Rb2PdF2Cl2 in Pmm2 by hybrid DFT (HSE06) (remark: doubtful) → computed widest gap near the Fermi level 3.497 eV
lithium rhenium oxide Li₅ReO₆ in C2/m, no. 12, Ni on the Li site (site 1 of 3), 1 of 20 replaced by DFT (PBEsol) → computed widest gap near the Fermi level 0.559 eV, computed gap between filled and empty levels 0.138 eV
MgH₄O₂I₂ in C2/m, no. 12, Se on the I site, 1 of 6 replaced by r2SCAN+D3(BJ) → computed widest gap near the Fermi level 3.229 eV, computed gap between filled and empty levels 0.856 eV
HfTi5N4O6 in Cm, Si substituting for N (site 1 of 4), 1 in 12 by WC → computed widest gap near the Fermi level 0.902 eV, computed gap between filled and empty levels 0.376 eV